Simulation summary

| formula | symmetry | case | theory | result |
|---|---|---|---|---|
| Mo<sub>3</sub>InTe<sub>3</sub> | P6<sub>3</sub>/m | point defect Zn<sub>In</sub>, 1 out of 4 | PBEsol | a 9.248 Å; cell parameter along the c axis 4.571 Å; mean dopant–neighbour distance over the 9 closest atoms 3.440 Å; ΔV<sub>atom</sub>/V<sub>atom</sub> -1.384 % |
| LiAgTa<sub>2</sub>O<sub>6</sub> | R3 | point defect Sn<sub>Ta</sub> (site 1 of 2), 1 out of 8 | PBEsol | a 5.342 Å; cell parameter along the c axis 13.88 Å; mean dopant–neighbour distance over the 6 closest atoms 2.060 Å; ΔV<sub>atom</sub>/V<sub>atom</sub> 0.175 % |